Simulation summary

Formula, Symmetry, System, Method, Remark, Result
HfSiO4, #141, "silicon vacancy defect, charge -2, spin 1, about C2 symmetry, nucleus: O with 2 Hf at 1.93 to 1.98 Å, 2.58 Å from the atom with the most spin, mean of 2 alike", r2SCAN on HSE06 geometries, this charge is never the stable one; in a test radical the isotropic part was over 25% off the all-electron value, ¹⁷O isotropic hyperfine coupling constant -10.2 MHz; A_dip(¹⁷O) (A∥ = A_iso + 2A_dip) -3.27 MHz
the reaction MoO(acac)* → MoO* + acac* on Mo(111), -, acac: acetylacetonate, RPBE//rev-vdW-DF2, this method puts whole depositions too far uphill, reaction energy for separately adsorbed reactants and products -0.22 eV
Cu adatom at a close-packed Rh(100) step, -, -, transition-state theory on RPBE with PBEsol's prefactor, the same calculation in r2SCAN+rVV10 missed its lab check on barriers, jump rate per path over the step edge to the lower terrace at 25 °C 1.6 s⁻¹; jump rate per path over the step edge to the lower terrace at 100 °C 480 s⁻¹; jump rate per path over the step edge to the lower terrace at 250 °C 330000 s⁻¹; jump rate per path over the step edge to the lower terrace at 400 °C 1.2e+07 s⁻¹
SO2(ads) on clean Ru(0001), -, associative (non-dissociative) adsorption at 0.99 nm⁻², rev-vdW-DF2, the same calculation in r2SCAN+rVV10 missed its lab check, "adsorption energy, defined as E(adsorbate/surface) − E(surface) − E(free adsorbate) -2.21 eV"
monoclinic HfO2, -, "titanium at an interstitial site, net charge +2 e", r2SCAN, "such values missed their lab check, which had only other elements; the ground state's spin is unsure; the frozen core may make Hf's shifts 10 to 20% too large", "initial-state Hf 4f core-level binding-energy shift relative to the perfect crystal, averaged over 2 atoms 2.5 Å from the defect center 0.06 eV; initial-state Hf 4f core-level binding-energy shift relative to the perfect crystal, averaged over 2 atoms 3.0 Å from the defect center 0.60 eV; initial-state Hf 4f core-level binding-energy shift relative to the perfect crystal, averaged over 2 atoms 3.3 Å from the defect center 0.34 eV"
bare TiN(100), -, "reaction Ru(chd)(CO)3 → Ru(chd)(CO)2* + CO* (Ru(chd)(CO)3 = tricarbonyl(1,3-cyclohexadiene)ruthenium) at a full inhibitor layer of acetic acid (bound by AcOH → C2H3O2* + ½ H2; 5.6 per nm²), 1.78 nm² cell, gas at 10 Pa", transition-state theory on r2SCAN+rVV10, "not checked against measurements; from a constrained structure, not a true saddle; its electronic state is in doubt; the final products' energy is unknown; with estimated vibrations", "log10 of the net rate per site in s⁻¹ at 150 °C, ignoring competing reactions -40.5; log10 of the net rate per site in s⁻¹ at 250 °C, ignoring competing reactions -33.3; log10 of the net rate per site in s⁻¹ at 350 °C, ignoring competing reactions -28.4"
B1 MgO, -, "substitutional phosphorus impurity at the oxygen site, spin-polarized, total moment 0 μB at charge state +5 and 1 μB at charge state +4", HSE06, "it has rearranged away from the named sites; one charge is never the lowest (negative U); an unsure charge correction; the carrier changes its orbital on the way; one vibration describes it poorly; such barriers missed their lab check, and real ones can be far lower", "Marcus electron-capture barrier, q = +5 0.30 eV; classical activation energy for hole capture at charge +4, from the CC diagram 0.27 eV; Marcus activation energy for hole capture by the defect in charge state +4 0.03 eV"
an adatom of Al on free-standing monolayer InSe, -, -, r2SCAN+rVV10, depends on the cell's size; the same atoms are lower as another defect; not checked against measurements, "zero-charge defect formation energy, bulk fcc aluminum reservoir 2.46 eV"